Computed values

Tl₄Cr₂F₂ICl₅ [C2/m, no. 12] by DFT-HSE06 (remark: doubtful: it includes the strain energy of another functional's geometry) => excess enthalpy over a mechanical mixture of Immm Tl₂CrFCl₃ and Immm Tl₂CrFI₃ 23.71 meV atom⁻¹
Tl4Cr2F2I5Cl [C2/m] by DFT-HSE06 (remark: doubtful: it includes the strain energy of another functional's geometry) => excess enthalpy over a mechanical mixture of Immm Tl₂CrFCl₃ and Immm Tl₂CrFI₃ 3.591 meV atom⁻¹